DFT results

Stillinger-Weber (force field) gives CdHgZn<sub>3</sub>Te<sub>5</sub> (No. 44) an incompressibility of 48 GPa. PBEsol gives BaAu2Zn2 (I4/mmm) an incompressibility of 68 GPa.